Computed values

Within the study of adsorption in HSE06 (starting from r2SCAN's structures), a (110) slab of SrAcCrO4 (#107) is found to have an E_ads of CO (HSE06) of -0.69 eV. Within the study of adsorption in HSE06 (starting from r2SCAN's structures), a (0001) slab of NaInSb (#164) is found to have an E_ads of CO (HSE06) of -0.08 eV. A (100) slab of MgP2 (#33) was studied in the study of adsorption in HSE06 (starting from r2SCAN+rVV10's structures), where its E_ads of CO (HSE06) equals -0.37 eV. A (110) slab of chalcopyrite MgSnP2 was studied in the study of adsorption in HSE06 (starting from r2SCAN's structures), where its E_ads of CO (HSE06) equals -0.56 eV. A (100) slab of SiTeS (#14) (slab: large) was studied in the study of adsorption in HSE06 (starting from r2SCAN+rVV10's structures), where its E_ads of CO (HSE06) equals 0.01 eV. A (110) slab of ThAg2Cd (#225) was studied in the study of adsorption in HSE06 (starting from r2SCAN's structures), where its E_ads of CO (HSE06) equals -1.99 eV. Within the study of adsorption in HSE06 (starting from r2SCAN's structures), the (001) surface of RbFeF4 (P4/mmm) is found to have an E_ads of CO (HSE06) of -0.07 eV. Within the study of adsorption in HSE06 (starting from r2SCAN's structures), a (001) slab of barium metaniobate (#55) is found to have an E_ads of CO (HSE06) of -0.23 eV. Within the study of adsorption in HSE06 (starting from r2SCAN+rVV10's structures), a (110) slab of chalcopyrite lithium gallium telluride (#122) is found to have an E_ads of CO (HSE06) of -0.30 eV. Within the study of adsorption in HSE06 (starting from r2SCAN+rVV10's structures), the (100) surface of Ba8As5Cl (I-4) is found to have an E_ads of CO (HSE06) of -0.54 eV. Within the study of adsorption in HSE06 (starting from r2SCAN's structures), a (111) slab of rhodium metal (slab: large) is found to have an E_ads of CO (HSE06) of -2.07 eV. Within the study of adsorption in HSE06 (starting from r2SCAN+rVV10's structures), a (100) slab of MgGa2Te4 (#82) is found to have an E_ads of CO (HSE06) of -0.42 eV. Within the study of adsorption in HSE06 (starting from r2SCAN's structures), the (10-12) surface of TbCrTeO6 (P-31c) is found to have an E_ads of CO (HSE06) of -0.58 eV. Within the study of adsorption in HSE06 (starting from r2SCAN's structures), the (10-10) surface of Hf3Nb2Ga3 (P63/mcm) is found to have an E_ads of CO (HSE06) of -3.02 eV. Within the study of adsorption in HSE06 (starting from r2SCAN+rVV10's structures), a (100) slab of GeSiS3 (#14) is found to have an E_ads of CO (HSE06) of 0.01 eV. Within the study of adsorption in HSE06 (starting from r2SCAN+rVV10's structures), a (001) slab of NaAcS2 (#141) is found to have an E_ads of CO (HSE06) of -0.23 eV. Within the study of adsorption in HSE06 (starting from r2SCAN's structures), the (10-10) surface of La3BeAlS7 (P63) is found to have an E_ads of CO (HSE06) of -0.51 eV. A (101) slab of Zn2GeSe4 (#121) was studied in the study of adsorption in HSE06 (starting from r2SCAN's structures), where its E_ads of CO (HSE06) equals -0.29 eV. Within the study of adsorption in HSE06 (starting from r2SCAN's structures), the (010) surface of CuCdAlTe3 (Cm) is found to have an E_ads of CO (HSE06) of -0.46 eV. Within the study of adsorption in HSE06 (starting from r2SCAN+rVV10's structures), a (0001) slab of Bi2MgTe4 (#166) is found to have an E_ads of CO (HSE06) of 0.01 eV. A (0001) slab of K3Cu3As2 (#166) was studied in the study of adsorption in HSE06 (starting from r2SCAN's structures), where its E_ads of CO (HSE06) equals -0.13 eV. A (102) slab of AgZn2AlSe4 (#121) was studied in the study of adsorption in HSE06 (starting from r2SCAN's structures), where its E_ads of CO (HSE06) equals -0.46 eV. Within the study of adsorption in HSE06 (starting from r2SCAN's structures), the (110) surface of Ag2BeSnTe4 (I-4) (slab: large) is found to have an E_ads of CO (HSE06) of -0.03 eV. Within the study of adsorption in HSE06 (starting from r2SCAN+rVV10's structures), a (103) slab of niobium phosphide (#109) is found to have an E_ads of CO (HSE06) of -2.70 eV.